{"formula": "bixbyite In2O3", "sg": "Ia-3", "case": "Si on In's site next to interstitial O, charge +2, spin 1/2, on the In site with 6 O at a mean 2.19 Å, about C1 symmetry, nucleus: In with 6 O at 2.11 to 2.21 Å, 4.47 Å from the atom with the most spin", "xc": "PBEsol on HSE06 geometries", "e²Qq/h of ¹¹⁵In [MHz]": 133, "local spin population from Voronoi analysis [electrons]": 0.002}
{"formula": "IGZO", "sg": "P2/m, No. 10", "case": "Cr replacing Ga, Ga and Zn ordered in rows, charge +1, spin 1, about Cs symmetry, nucleus: In with 6 O at 2.14 to 2.23 Å, 3.61 Å from the atom with the most spin, mean of 2 alike", "xc": "r2SCAN on HSE06 geometries", "remark": "the sign means little, as η is near 1", "e²Qq/h of ¹¹⁵In [MHz]": 143}